Simulation summary

When germanium-selenium-sulfur glass (22 at.% Ge, 66 at.% Se and 12 at.% S) is calculated with r2SCAN (remark: a learned potential made the glass), the DC dielectric constant is 7.14.
We ran r2SCAN on amorphous Zn62In24Ga14 oxide (remark: a learned potential made the glass) and found that its DC dielectric constant is 13.6.
When Hf-Lu-O glass (cation ratio Hf:Lu = 50:50) is calculated with r2SCAN (remark: a learned potential made the glass), the DC dielectric constant is 15.0.
When amorphous Ta90Pb10 oxide is calculated with r2SCAN (remark: a learned potential made the glass), the DC dielectric constant is 17.5.
We ran r2SCAN on Si0.429C0.238N0.333:H glass (16 at.% H, density 2.019 g/cm³) (remark: a learned potential made the glass) and found that its DC dielectric constant is 6.25.
We ran r2SCAN on Nb-Te-O glass (cation ratio Nb:Te = 38:62) (remark: a learned potential made the glass) and found that its DC dielectric constant is 22.3.
We ran r2SCAN on amorphous Al78Ca12Si10 oxide (remark: a learned potential made the glass) and found that its DC dielectric constant is 8.51.
We ran r2SCAN on La-doped ZrO2 glass (22 cation % La) (remark: a learned potential made the glass) and found that its DC dielectric constant is 24.8.